DFT results

| crystal | space group | method | result |
|---|---|---|---|
| Mg₂WRh₃ | #123 | DFT (r2SCAN) | mean Bader basin volume (Mg) 5.1 Å³; mean Bader basin volume (W) 14.1 Å³; mean Bader basin volume (Rh) 21.3 Å³ |
| Cs₂AgI₃ | #62 | r2SCAN+rVV10 | mean Bader basin volume (Cs) 39.7 Å³; mean Bader basin volume (Ag) 25.2 Å³; mean Bader basin volume (I) 53.4 Å³ |
| RuPt₂ | #71 | DFT (r2SCAN) | mean Bader basin volume (Ru) 13.2 Å³; mean Bader basin volume (Pt) 15.5 Å³ |
| La2Mg5 | Ibam | DFT (r2SCAN) | mean Bader basin volume (La) 33.4 Å³; mean Bader basin volume (Mg) 26.6 Å³ |
| Fr2CdS2 | Ibam | r2SCAN+rVV10 | mean Bader basin volume (Fr) 43.6 Å³; mean Bader basin volume (Cd) 18.6 Å³; mean Bader basin volume (S) 36.1 Å³ |
| Ho2Ni2Sn | P4/mbm | DFT (r2SCAN) | mean Bader basin volume (Ho) 16.1 Å³; mean Bader basin volume (Ni) 18.3 Å³; mean Bader basin volume (Sn) 27.4 Å³ |
| AgBiP₂Se₆ | #148 | r2SCAN+rVV10 | mean Bader basin volume (Ag) 20.3 Å³; mean Bader basin volume (Bi) 24.1 Å³; mean Bader basin volume (P) 15.1 Å³; mean Bader basin volume (Se) 30.4 Å³ |
| NaLaSiS₄ | #4 | DFT (r2SCAN) | mean Bader basin volume (Na) 10.6 Å³; mean Bader basin volume (La) 20.9 Å³; mean Bader basin volume (Si) 5.4 Å³; mean Bader basin volume (S) 33.2 Å³ |
| AlAsBr₆ | #12 | r2SCAN+rVV10 | mean Bader basin volume (Al) 5.4 Å³; mean Bader basin volume (As) 17.8 Å³; mean Bader basin volume (Br) 38.7 Å³ |
| Sr₃In₂Sn | #65 | DFT (r2SCAN) | mean Bader basin volume (Sr) 21.7 Å³; mean Bader basin volume (In) 43.2 Å³; mean Bader basin volume (Sn) 48.4 Å³ |
| Na₂ScPaSe₄ | #10 | DFT (r2SCAN) | mean Bader basin volume (Na) 9.5 Å³; mean Bader basin volume (Sc) 11.6 Å³; mean Bader basin volume (Pa) 21.9 Å³; mean Bader basin volume (Se) 36.1 Å³ |
| LiCeIn₂Cl₆ | #12 | r2SCAN+U | mean Bader basin volume (Li) 3.8 Å³; mean Bader basin volume (Ce) 19.8 Å³; mean Bader basin volume (In) 32.5 Å³; mean Bader basin volume (Cl) 32.5 Å³ |
| TlCa₃I₈ | #166 | r2SCAN+rVV10 | mean Bader basin volume (Tl) 26.5 Å³; mean Bader basin volume (Ca) 14.5 Å³; mean Bader basin volume (I) 51.2 Å³ |
| GdIr₃B₂ | #191 | DFT (r2SCAN) | mean Bader basin volume (Gd) 15.5 Å³; mean Bader basin volume (Ir) 17.2 Å³; mean Bader basin volume (B) 6.7 Å³ |
| CeNbO₄ | #88 | r2SCAN+U | mean Bader basin volume (Ce) 16.8 Å³; mean Bader basin volume (Nb) 10.2 Å³; mean Bader basin volume (O) 14.0 Å³ |
| La₁₀Ga₃Te₃ | #189 | DFT (r2SCAN) | mean Bader basin volume (La) 29.1 Å³; mean Bader basin volume (Ga) 35.7 Å³; mean Bader basin volume (Te) 38.4 Å³ |